Simulation summary

Ge2Bi3SbSe8 [Pm] by HSE03 (remark: doubtful: it includes the strain energy of another functional's geometry) => formation energy referenced to the R3m phases of GeBi₂Se₄ and GeSb₂Se₄ 0.816 meV/atom